Calculated properties

| Formula | Symmetry | Case | measured | Method | Work function [eV] |
|---|---|---|---|---|---|
| Pd | Fm-3m | (110) surface, 12.3 Å film | work function = 5.07 eV (single crystal, (110) face, recommended from several methods) | optB88-vdW | 5.15 |
| (001)-oriented tetragonal PaC₂ surface | I4/mmm | thickness t = 6.1 Å | - | r²SCAN | 4.00 |